DFT results

Task: estimate the r2SCAN+U result for Sr2VO(AsO4)2 (Cc) (remark: the magnetic order is undecided).
Answer: site magnetic moment (max.) 0.74 μB, saturation magnetization 0.06 T and lowest energy among non-FM spin configurations, referenced to FM 0.0 meV per magnetic atom

Q: What does r2SCAN+rVV10 give for TlAuCl4 (C2/c)?
A: The magnetization M is 0.00 μB/atom.